According to DFT-r2SCAN, an N vacancy near the interface of SiO2 on GaN(1-100) (6.2 Å into the GaN from interface 1, at a site bonded to 4 Ga) (remark: one site in one model; one charge is only metastable; the same calculation in HSE06 missed its lab check) has a transition level above valence band of GaN (+3/+2) of -0.10 eV, a transition level above valence band of GaN (+3/+1) of -0.10 eV, a transition level above valence band of GaN (+2/+1) of -0.11 eV and a transition level above valence band of GaN (0/-1) of 2.50 eV. At the HISS level, an Si₂=S• centre in place of the Si₂=N• dangling bond near the interface of Si3N4 on the polar faces of GaN (GaN(000-1)/a-Si3N4, N face, interface 2, distance 2.5 Å into a-Si3N4) (remark: one site in one model; the same calculation in HSE06 missed its lab check) shows a transition level above valence band of GaN (+2/0) of 1.78 eV.